DFT results

Mg3CdTe4 (P-43m), Y on Cd's site, an ordered alloy by r2SCAN+rVV10 with HSE06 band edges (remark: a further charge may be stable; this method missed its lab check) → most positive stable charge state 1 e, lower end of the stable charge-state range 0.00 e
one Mg atom on free-standing monolayer 1H-MoSe2 with O in place of one Se of the upper face by r2SCAN+rVV10 (remark: this method missed its lab check) → adsorption energy at the most stable site, relative to the isolated atom (positive = bound) 1.21 eV, saddle-point energy for passing through, measured from the free-atom limit 2.62 eV, most favourable site energy per Mg atom relative to bulk Mg 0.61 eV, E_f of the penetration transition state (μ_Mg = bulk Mg) 4.43 eV, most favorable site energy, adatom on the perfect sheet as reference -0.78 eV, transition-state energy for passing through the sheet, relative to an adatom on the pristine sheet 3.05 eV
Si(110), with one H on each top Si atom, etch step (*Si)(*SiH)SiI2 + I(g) → (*SiH)SiI3 + *Si• (I• breaking the Si-Si back bond; once the site has reacted with 1 HI), 1.25 nm² cell by rev-vdW-DF2//r2SCAN+rVV10 (remark: not checked against measurements; without the halogen atom's spin-orbit coupling) → adsorption energy of the unreacted molecule (negative = exothermic) -0.64 eV, product energy with respect to the separated reactants -2.23 eV
ruthenium (#194), Co randomly substituted for Ru, 3.1 per 100 host sites, ferromagnetic initial configuration, static lattice, directionally averaged by LDA + Kubo-Greenwood on PBEsol geometries (remark: functionals differ widely on it) → residual resistivity ρ_↑ of the spin channel parallel to the initial magnetic moments 6.3 micro-ohm cm, spin-down residual resistivity (spin antiparallel to the initial moments) 6.2 micro-ohm cm
SiCl3OH adsorbed on (112)-oriented, Si-terminated tetragonal WSi2 after prior adsorption of 12.9 O atoms/nm², cell cross-section 1.24 nm^2 by optB88-vdW//rev-vdW-DF2 (remark: the same calculation in rev-vdW-DF2 missed its lab check on clean surfaces; the surface itself rearranges; it may split as it lands; may include a further rebuilding of the surface; it binds differently on the clean surface) → change in adsorption energy relative to the clean surface (positive = weaker binding) -0.63 eV
reactant-complex minimum on the gas-phase potential energy surface for the oxidative addition Ni(PF3)3 + CH3CH2I → Ni(C2H5)I(PF3)3, singlet state by r2SCAN-D4//ωB97X-D3(BJ) (ωB97X-V for some structures) (remark: not checked against measurements) → H_rel (298 K, separated reactants as zero) -96.9 kJ mol⁻¹
oxygen vacancy after NH addition in the near-interface region of an all-amorphous SiO2-on-InGaZnO4 stack (model #2), distance from interface 2 into the amorphous InGaZnO4: 1.3 Å by HSE06 hybrid DFT (remark: one site in one model; shallow levels aren't counted; the passivant doesn't stay bonded at the defect; the defect moves or rebonds away from this site; includes a wider rearrangement of the stack; a more oxidized form may be more stable) → stable charge state q at E_F = E_V (amorphous InGaZnO4) 6 e
elementary step HCl* → Cl* + H* on the (110) surface of RhAl terminated by both Al and Rh, pre-covered with 8.9 O per nm², cell cross-section 1.01 nm^2 by r2SCAN+rVV10//rev-vdW-DF2 (remark: not checked against measurements; the surface itself rearranges; an adsorbed state may be short-lived; only a state on top of the layer, and a chemisorbed one may have been missed; may include a further rebuilding of the surface) → reaction energy for separately adsorbed reactants and products -1.58 eV
α-cristobalite SiO2(101) with 4.9 single silanols per nm², band of the Si-O stretch of O bonded to Si and Zr (mixed with the Zr-O stretch of O bonded to Si and Zr; one mode per cell) at the reacting site after the step Zr-O-H* + HfCl4 → Zr-O-HfCl3* + HCl (earlier: ZrCl4 binds at O-H and loses Cl as HCl, then H2O replaces the grafted group's Cl with OH, releasing HCl (three times)), 1.6 nm² cell by DFT (PBEsol) (remark: not checked against measurements; the product may have lower forms; rough, from few k-points) → in-plane IR intensity per cell (x + y) 170 km/mol
non-crystalline HfAl2O5, reaction Hf-O + H2 → Hf-H + H-O of one molecule with one Hf-O bond, for one 1.93 Å Hf–O bond chosen for its low-energy transition state, attacked Hf coordinated by 7 O, leaving O by 2 Hf, Hf–O–Hf angle 150° by r2SCAN on r2SCAN+rVV10 geometries (remark: the same calculation in r2SCAN+rVV10 missed its lab check on reaction energies; a learned potential made the glass; the search is unsure in glasses with a metal; the attacked bond doesn't fully break) → E(product) − E(empty glass) − E(free molecule) 1.29 eV
wurtzite GaN (P63mc), B on Ga's site next to Fe on Ga's site, charge 0, spin 5/2, about C1 symmetry, nucleus: Ga with 4 N at 1.94 to 1.95 Å, 3.17 Å from the atom with the most spin by r2SCAN on HSE06 geometries (remark: the isotropic part lacks core polarization; in a test radical the isotropic part was over 25% off the all-electron value) → ⁶⁹Ga isotropic hyperfine coupling 7.33 MHz, Ga-69 dipolar hyperfine constant A_dip (A∥ = A_iso + 2A_dip) 1.11 MHz
amorphous InGaZnO4 of low density (5.24 g/cm³), Ga atom (bonded to 5 O; to 4 O without the defect; 3.21 Å from the defect) at an O vacancy (charge +2; the missing O was bonded to 1 In and 2 Ga; nearest metals Ga at 2.0 Å, In at 2.6 Å, Zn at 2.8 Å, Ga at 2.8 Å and Ga at 3.2 Å) by r2SCAN meta-GGA (remark: not checked against measurements; a learned potential made the glass; includes a lasting rearrangement of the glass; without the cell's charged background, about 0.2 eV higher per unit of positive charge; with the core hole its sign may differ) → ΔE_B(Ga 1s, initial state) with respect to the pristine-film Ga average -0.14 eV, change in the atom's initial-state Ga 1s binding energy on introducing the defect -0.01 eV